First-principles data

r2SCAN meta-GGA gives Hg$_3$S$_2$Se [No. 119] a total energy minus that of the P$\bar{4}$m2 configuration in which 22% of pairs are unlike of 0.707 meV atom⁻¹.